Computed values

Formula, Space group, Functional, Result
Rh2Mn4As3, "Amm2, #38", r2SCAN, Mn 3d partial density of states at the Fermi level per eV per Mn atom 0.36; Rh 4d partial density of states at the Fermi level per eV per Rh atom 0.48; As 4s partial density of states at the Fermi level per eV per As atom 0.021; As 4p partial density of states at the Fermi level per eV per As atom 0.22
AgPt2RhBa8, "P2/m, #10", r2SCAN, shortest Ba–Rh bond length 3.07 Å; shortest Ba–Pt bond length 3.13 Å; shortest Ba–Ag bond length 3.32 Å
Y3Mg3Ir2Pd, P-62m, r2SCAN, worst-axis resistivity scaling figure of merit ρ0 × λ 26.0 ×10⁻¹⁶ Ω m²
MnSbS3, "Pnma, #62", r2SCAN+rVV10, centroid of the occupied S 3p PDOS (EF = 0) -3.57 eV
Al3Ba3Si2, "Cmcm, #63", r2SCAN, small-sphere absorption in water over the 400–700 nm range 15 μm²/μm³; small-sphere absorption in water over the 700–1350 nm range 6.5 μm²/μm³
AlIn2Au8, "Immm, #71", r2SCAN, R(450 nm) 66 %; R(550 nm) 69 %; R(633 nm) 71 %; R(650 nm) 72 %
In7Mg3, "C2/m, #12", r2SCAN, bulk modulus 46 GPa
NbZr, "Pmmn, #59", r2SCAN, Im ε_inter at ħω = 3 eV 18; Im ε_inter at ħω = 5 eV 12